Computed values

| Formula | Space group | Case | Theory | Remark | Result |
|---|---|---|---|---|---|
| Mn2Ru5RhGa4 | Cm | - | SevenNet-l3i5 (machine-learned potential) | not the ground state | ω$_{max}$(Γ) of the simulation cell 232.1 cm^-1; alloy formation enthalpy from the Cmmm parent compounds MnRh$_{3}$Ga$_{2}$ and MnRu$_{3}$Ga$_{2}$ -9.830 meV atom⁻¹ |
| V4MoMn5 | P4/mmm | (110) surface, 4.0 Å film | r²SCAN | doubtful | DOS within ~0.2 eV of E$_{F}$ 1.084 states/eV per atom |
| Mo7 Ti1 | #10 | - | v2-sregTM | - | DOS within ~0.4 eV of E$_{F}$ 0.606 states/eV per atom |
| Mg3Y3PtPd2 | P-62m | (10-10) surface, 12.6 Å film | MS-PBEl | - | work function φ 3.0 eV |
| Y5PdAl4 | P4/mmm | - | PBEsol | - | DOS within ~0.2 eV of E$_{F}$ 0.355 states/eV per atom; G$_{H}$ 36.55 GPa; VRH-averaged elastic modulus E 93.85 GPa; C$_{11}$ 102.5 GPa; C$_{12}$ 57.32 GPa; C$_{13}$ 60.58 GPa |
| hexagonal zinc thioindate | #164 | $\mathrm{Hg_{In}}$ defect (6-fold site), 1 out of 12 | LDA | doubtful: the moment doesn't fit the electron count, so bands are partly filled on this k-mesh | net μ$_{spin}$ per cell 0.674 μB; largest atomic spin magnetic moment 0.133 μB |
| LaO2 | Immm | (100) surface, 11.1 Å film | BLYP | - | E$_{vac}$ − E$_{CBM}$ 1.4 eV |
| Ca5 Mg1 | #187 | neutral $\mathrm{V_{Ca}}$ defect (site 2 of 3), Mg-rich limit, 24-atom supercell | HSE06 | doubtful: it includes the strain energy of another functional's geometry | formation energy E$_{f}$ 0.6 eV |
| Ge1 Si1 Zr3 | #12 | neutral $\mathrm{V_{Zr}}$ defect (next to 4 Ge and 2 Si), 30-atom cell, chemical potentials of the pure elements | HSE06 | doubtful: it includes the strain energy of another functional's geometry | formation energy E$_{f}$ 4.3 eV |
| TaW3Se6Te2 | P-6m2 | - | optB88-vdW | - | DOS within ~0.4 eV of E$_{F}$ 0.223 states/eV per atom |
| (11$\bar{2}$0) Cd2 S3 Te1 Zn2 surface | #160 | film thickness 6.1 Å | HSE06 | - | calculated E$_{g}$ 2.7 eV |
| Zn2WO4 | C2/c | (001) surface, 4.3 Å film | WC | doubtful: the cells may differ in a second way, such as a distortion that only some of them made, so their differences needn't come from the stated change | ionisation energy 5.0 eV |
| Ca1 F6 Mn1 | #225 | - | PET-OMat-S (machine-learned potential) | - | bulk elastic modulus 60 GPa |
| ordered Ge$_{2.75}$Si$_{0.25}$C | #6 | neutral $\mathrm{Si_{i}}$ defect, 48-atom cell, chemical potentials of the pure elements | r²SCAN+SOC | doubtful: it includes the strain energy of another functional's geometry | formation energy E$_{f}$ 3.1 eV |
| Na2CuAs | Cmcm | neutral Cu vacancy, 32-atom cell | HSE06 | doubtful: a missing or small moment may come from starting with too little spin, or none | calculated largest gap near E$_{F}$ 0.890 eV; net μ$_{spin}$ per cell 0.000 μB; largest atomic spin magnetic moment 0.000 μB |
| Ge4 Ni1 Ru1 | #140 | - | HSE06 | - | heat of formation -0.2 eV atom⁻¹ |